amorphous InGaZnO4 with a low mass density of 5.53 g cm⁻³, O atom (bonded to 1 In, 1 Ga and 1 Zn; 3.25 Å from the defect) at an O vacancy (charge 0; the missing O was bonded to 1 Ga and 2 Zn; nearest metals Zn at 1.7 Å, Ga at 1.9 Å, Zn at 2.5 Å, Zn at 3.3 Å and Ga at 3.8 Å)
functional: r²SCAN
remark: not checked against measurements; a learned potential made the glass; it may ionize in a larger cell; with the core hole its sign may differ
ΔEB(O 1s, initial state) with respect to the pristine-film O average: -0.67 eV
defect-induced initial-state shift in the O 1s binding energy of the same atom: -0.20 eV